Formula, Symmetry, System, Theory, Remark, Theoretical band gap [eV], experiment
WSi3C4, Amm2, -3% equibiaxial strain in (001), HSE12s, -, 0.00, -
RuPSe, P21/c, +0.75% biaxial strain in the (001) plane, HSE06, -, 1.01, -
Sc2InYN4, R-3m, -, HSE12, -, 2.05, -
nickel diarsenate (Ni2As2O7), C2/m, under 15 GPa, mBJ, -, 4.41, -
ZnAlAsO, Pca21, -, DD-r2SCANH, -, 1.81, -
bct Si, I4/mmm, at 2 GPa, PBEsol, doubtful: the gap is so narrow that the bands may be crossed or inverted, 0.06, "Si (phase not stated) at ambient pressure: band gap = 1.12 eV (298 K, indirect, bulk)"
GeSi2, I41/amd, under 1.5 GPa, GLLB-SC, -, 0.79, -
Bi3InS6, R3m, +1.5% equibiaxial strain in (0001), DD-RSH-CAM+SOC, -, 0.80, -